RbLiHgTe (F-43m) by GGA-PBEsol => calculated E_g^dir 1.361 eV
tetragonal Sc3Cu3SiSe8 (P-4), -3.6% biaxial strain in the (001) plane, other dimensions held by HSE => calculated E_g^dir 2.604 eV, ΔE vs. the undeformed cell 20.01 meV/atom, mean biaxial stress (tension positive) -3.828 GPa